Calculated properties

The (111) surface of CdBi2 in Pnnm was studied in r2SCAN+rVV10 (remark: perhaps lowered by a distortion), where its surface energy γ equals 0.48 J/m2.
The (0 0 1) surface plane of tetragonal MoSi in P4/nmm was studied in PBEsol, where its surface energy γ equals 2.40 J/m2.
Within r2SCAN+rVV10, the (10$\bar{1}$0) surface plane of trigonal SnSb$_4$Se$_7$ in P$\bar{3}$m1 (remark: perhaps lowered by a distortion) is found to have a surface energy γ of 0.28 J/m2.
The (010) surface of Ag2HgGeTe2S2 in C2 was studied in r2SCAN (remark: may be polar), where its surface energy γ equals 0.29 J/m2.
The (312) surface of Sc5Co2 in C2/c (no spin) was studied in r2SCAN, where its surface energy γ equals 1.38 J/m2.
The (1 0 0) surface plane of monoclinic InGaO$_3$ in C2/m was studied in r2SCAN+rVV10, where its surface energy γ equals 0.77 J/m2.
Within r2SCAN, the (1 1 2) surface plane of tetragonal Er$_2$FeGa$_8$ in P4/mmm is found to have a surface energy γ of 1.15 J/m2.
Within r2SCAN, the (1 $\bar{1}$ 1) surface plane of triclinic Zr$_7$N$_8$ in P$\bar{1}$ is found to have a surface energy γ of 1.64 J/m2.